DFT results

GGA-PBE predicts that a (100)-oriented monoclinic gallium(III) oxide surface (6.0 Å thin film) has an ionization energy of 7.05 eV.

Measurements on SiO2 (amorphous) find an ionisation energy of 9.4 eV. LAK gives the (001) surface of stishovite (silicon dioxide) (space group P42/mnm, #136) (9.4 Å thin film) an ionization energy of 7.09 eV.

DFT-LDA predicts that a (11-20)-oriented ordered CdSe0.5Te0.5 surface (space group P3m1, #156) (8.8 Å thin film) has an ionization energy of 5.72 eV.

rev-vdW-DF2 predicts that a 2D sheet of ordered W0.5Mo0.5Te2 (space group Pmma, #51) (1-layer) has an ionization energy of 5.00 eV.

GGA-PBEsol predicts that a (110)-oriented Ca2ZnN2 surface (space group I4/mmm, #139) (10.0 Å thin film) has an ionization energy of 3.60 eV.

r2SCAN+D4 gives a sheet of gamma-InSe (space group R3m) (2 layers) an ionization energy of 5.91 eV.

GGA-PBE predicts that a (11-20)-oriented ordered Sc0.75Al0.25N surface (space group R-3m, #166) (6.3 Å thin film) has an ionization energy of 3.71 eV.

r²SCAN predicts that a (010)-oriented ordered In0.25Al0.75As surface (space group Cm, #8) (10.2 Å thin film) has an ionization energy of 5.55 eV.

optB88-vdW predicts that a (11-20)-oriented Ga2Al3As4Sb surface (space group R3m, #160) (4.1 Å thin film) has an ionization energy of 5.52 eV.

PBE+D3(BJ) gives the (100) surface of InAl2PAs2 (space group Imm2) (6.1 Å film) an ionization energy of 5.36 eV.

GGA-PBE gives the (010) surface of GeSi5 (space group Imm2) (11.6 Å film, hydrogen-capped) an ionization energy of 4.59 eV.

GGA-PBEsol gives the (010) surface of SnSi3 (space group Fmm2) (14.4 Å film, hydrogen-capped) an ionization energy of 4.36 eV.

GGA-PBE gives the (100) surface of MgHg4Te5 (space group I-4m2) (9.2 Å film) an ionization energy of 5.08 eV.

HSE predicts that a sheet of PbSb2Te4 (space group R-3m) (2 layers) has an ionization energy of 4.99 eV.

r²SCAN predicts that the (100) surface of ZrO2 (zirconium dioxide) (space group P42/nmc, #137) (9.1 Å thin film) has an ionization energy of 5.30 eV.

GGA-PBE gives a (11-20)-oriented ordered Cd0.5Zn0.5Te surface (space group P3m1, #156) (9.0 Å thin film) an ionization energy of 5.42 eV.